Crystal; Space group; Theory; Remark; Computed smallest direct gap [eV]
triclinic BaGeB2O6; #1; hybrid DFT (HSE06); -; 6.64
monoclinic PdSmKO3; #12; hybrid DFT (HSE06); 4f levels left out; 2.74